| Formula | Space group | System | Functional | Remark | Result |
|---|---|---|---|---|---|
| La3Cu3Sb4 | I-43d | - | DFT-HSE06 | - | computed Eg^dir 0.57 eV; computed energy gap including spin-orbit interaction 0.42 eV |
| CoPt2 | #186 | - | DFT-r2SCAN | - | enthalpy of formation -0.10 eV atom⁻¹ |
| NaGeSi2As3 | C2/m | - | r2SCAN+rVV10 | - | magnetic moment per atom 0.00 μ_B/atom |
| TiO(OH)2 | #14 | - | DFT-r2SCAN | - | calculated density 2.75 g/cm³; ΔE vs. competing phases 43 meV atom⁻¹; cohesive energy Ec 5.12 eV atom⁻¹ |
| ScMoAs22Te12Se24 | #6 | - | r2SCAN+rVV10 | - | maximum on-site magnetic moment 1.98 μ_B; magnetic polarization J 0.00 T; energy of the lowest non-ferromagnetic order relative to the ferromagnetic state -4 meV per magnetic atom |
| Pb2Sc7N6 (0001) | #187 | - | r2SCAN+rVV10 | - | γ_surf 0.53 J/m^2 |
| SrCu9Si4 (001) | #140 | - | DFT-r2SCAN | - | γ_surf 1.36 J/m^2 |
| Nb3VWReB4 | Pm | - | DFT-r2SCAN | - | modulus of rigidity 204 GPa; Young's modulus (Y) 497 GPa |
| Na2Si2O5 | P2/c | - | DFT-HSE06 | - | computed bandgap energy 6.32 eV |
| Pt2Ge (10-11) | #194 | - | DFT-r2SCAN | perhaps lowered by a distortion | γ_surf 1.25 J/m^2 |
| MnFeOs2 | #40 | - | DFT-r2SCAN | - | computed bandgap energy 0.00 eV |
| TlYTeSe | #166 | - | DFT-HSE06 | - | computed Eg^dir 2.19 eV; computed energy gap including spin-orbit interaction 1.24 eV |
| Na2Zn3Sn2S8 | P-4 | - | DFT-HSE06 | - | computed Eg^dir 2.56 eV; computed energy gap including spin-orbit interaction 2.53 eV |
| Co12PdCu2 | C2/m | (001) surface, slab: large | DFT-r2SCAN | - | r2SCAN-calculated hydrogen adsorption energy ΔE_H -0.24 eV; r2SCAN-calculated sulfur adsorption energy ΔE_S -1.08 eV; r²SCAN adsorption energy difference ΔE_H* − ΔE_S* 0.85 eV |
| Gd2Mo3O12 | #230 | - | DFT-r2SCAN | - | incompressibility 30 GPa |
| K3Bi2(PO4)3 | #15 | - | DFT-HSE06 | - | computed Eg^dir 5.34 eV; computed energy gap including spin-orbit interaction 4.53 eV |
| Mn3(SeO3)4 | #2 | - | r2SCAN+U+rVV10 | the magnetic order is undecided | maximum on-site magnetic moment 4.17 μ_B; magnetic polarization J 0.57 T; energy of the lowest non-ferromagnetic order relative to the ferromagnetic state 0.0 meV per magnetic atom |
| VOsBe2 | #139 | - | DFT-r2SCAN | - | maximum on-site magnetic moment 1.06 μ_B; magnetic polarization J 0.00 T; abs(P(EF)) 0.00 %; energy of the lowest non-ferromagnetic order relative to the ferromagnetic state -70.7 meV per magnetic atom |
| Zr(TeO3)2 (001) | #92 | - | DFT-r2SCAN | - | Ead for H2O adsorption -0.75 eV |
| Cu2InGaS4 (112) | #82 | - | r2SCAN+rVV10 | may be polar | γ_surf 0.83 J/m^2 |
| Li6Cu4Be5HfSn4S20 | I-4 | - | r2SCANh | - | enthalpy of formation -1.00 eV atom⁻¹ |
| BaAl2ZrO6 | #2 | - | DFT-HSE06 | - | computed Eg^dir 6.58 eV |
| Mg4InAsTe4 | #36 | - | DFT-HSE06 | - | enthalpy of formation -0.87 eV atom⁻¹ |
| fergusonite PrNbO4 | - | - | DFT-r2SCAN | - | incompressibility 110 GPa |